Calculated properties

crystal  symmetry  functional  result
InGa₂Al₃Sb₆  No. 156  PET-MAD-S 1.6+D3(BJ) (machine-learned potential)  isotropic shear modulus μ (Hill approximation) 25.36 GPa; polycrystalline Young's modulus (Hill) 65.09 GPa; second-order elastic constant C11 88.65 GPa; second-order elastic constant C12 33.20 GPa; second-order elastic constant C13 27.39 GPa; second-order elastic constant C33 97.14 GPa
HfNb₃Si₂C₆  No. 156  MACE-MPA-0 (machine-learned potential)  isotropic shear modulus μ (Hill approximation) 40.72 GPa; polycrystalline Young's modulus (Hill) 111.2 GPa; second-order elastic constant C11 219.1 GPa; second-order elastic constant C12 118.1 GPa; second-order elastic constant C13 103.4 GPa; second-order elastic constant C33 163.5 GPa
InGa₃As₃Sb  No. 156  PET-MAD-S 1.6 (machine-learned potential)  isotropic shear modulus μ (Hill approximation) 32.89 GPa; polycrystalline Young's modulus (Hill) 82.85 GPa; second-order elastic constant C11 103.5 GPa; second-order elastic constant C12 39.29 GPa; second-order elastic constant C13 25.70 GPa; second-order elastic constant C33 128.7 GPa
PtCuIn₄  No. 97  PET-OMat-S (machine-learned potential)  isotropic shear modulus μ (Hill approximation) 14.49 GPa; polycrystalline Young's modulus (Hill) 41.14 GPa; second-order elastic constant C11 120.2 GPa; second-order elastic constant C12 74.04 GPa; second-order elastic constant C13 69.02 GPa; second-order elastic constant C33 108.3 GPa
Nb8AsP7  Cmm2  HSE06 hybrid DFT  isotropic shear modulus μ (Hill approximation) 118.1 GPa; polycrystalline Young's modulus (Hill) 297.4 GPa; ν (Hill average) 0.259; longitudinal acoustic velocity (polycrystalline average) 7.317 km s⁻¹; isotropic aggregate VS 4.174 km s⁻¹; Debye temperature from elastic constants 549.9 K
YScGa₂  No. 38  SevenNet-0 (machine-learned potential)  isotropic shear modulus μ (Hill approximation) 15.84 GPa; polycrystalline Young's modulus (Hill) 44.02 GPa; ν (Hill average) 0.390; longitudinal acoustic velocity (polycrystalline average) 4.144 km s⁻¹; isotropic aggregate VS 1.760 km s⁻¹; Debye temperature from elastic constants 210.8 K
NiV₂O₆  No. 12  MACE-MPA-0 (machine-learned potential)  isotropic shear modulus μ (Hill approximation) 36.60 GPa; polycrystalline Young's modulus (Hill) 90.13 GPa; ν (Hill average) 0.231; longitudinal acoustic velocity (polycrystalline average) 5.466 km s⁻¹; isotropic aggregate VS 3.232 km s⁻¹; Debye temperature from elastic constants 447.6 K
CdHg₄Se₄Te  No. 44  PET-OMat-S (machine-learned potential)  isotropic shear modulus μ (Hill approximation) 14.28 GPa; polycrystalline Young's modulus (Hill) 38.25 GPa; ν (Hill average) 0.339; longitudinal acoustic velocity (polycrystalline average) 2.879 km s⁻¹; isotropic aggregate VS 1.421 km s⁻¹; Debye temperature from elastic constants 149.8 K